DFT results

According to optB88-vdW//rev-vdW-DF2, the surface step WOCl4* + Al* → WOCl3* + AlCl* on the (110) face of tungsten (remark: the same calculation in rev-vdW-DF2 missed its lab check; the barrier may be too low, as DFT didn't follow the whole path) has an activation barrier from the separately adsorbed reactants of 0.10 eV.
According to r2SCAN + spin-orbit coupling + Boltzmann transport with a constant mean free path, Ru1 Ta1 Te4 (Pmn2_1) (r2SCAN-relaxed structure, a < b < c) (remark: not checked against measurements; without dispersion, so weakly bound layers or chains may lie too far apart) has a transverse orbital magnetoresistance Δρ/ρ (averaged over three axes, with field times mean free path at 100 T nm) of 3.1 %, a transverse orbital magnetoresistance Δρ/ρ (averaged over three axes, with field times mean free path at 1000 T nm) of 110 %, a longitudinal orbital magnetoresistance Δρ/ρ (averaged over three axes, with field times mean free path at 100 T nm) of 1.1 % and a longitudinal orbital magnetoresistance Δρ/ρ (averaged over three axes, with field times mean free path at 1000 T nm) of 13 %.